First-principles data

crystal & symmetry & system & method & remark & Sr 3d XPS chemical shift vs. Sr on the Hf site (q = -2) [eV] \\
\hline
ordered Hf$_{0.5}$Zr$_{0.5}$O$_2$ & Pc & F-Sr pair (FO–SrHf), polar orthorhombic phase, Hf and Zr in alternate (001) planes, charge -1, on the O site with 2 Hf at 2.04 to 2.13 Å and 1 Zr at 2.17 Å, atom: Sr with 1 F at 2.26 Å and 7 O at 2.31 to 3.08 Å, part of the defect & PBEsol ΔSCF on r²SCAN geometries & such values missed their lab check, which had only other elements & 0.41 \\